compound & system & theory & remark & trap charge state in equilibrium with E_F at E_v of 4H-SiC [e] & stable defect charge in the n-type limit (E_F = E_CBM) of 4H-SiC [e] \\
\hline
near-interfacial C DB (three back bonds to Si) with added Cl in a stack of Al2O3 on (0001)-face 4H-SiC & interface 2 (Al2O3 on the carbon face, (000-1), of 4H-SiC), 1.0 Å into the 4H-SiC & TASK & one site in one model; shallow levels aren't counted; a lower structure may be missing; includes a wider rearrangement of the stack; involves a charge that breaks a bond of the interface's own; the carrier is trapped on other atoms nearby & 0.00 & -2 \\
a Si dangling bond (backed by three C) with P in place of the Si near the interface of nitrided SiO2 on the polar faces of 4H-SiC & 0.7 Å into the 4H-SiC from interface 1, the Si face, (0001), of 4H-SiC against nitrided SiO2 & HISS & one site in one model; shallow levels aren't counted & 2 & 0.00 \\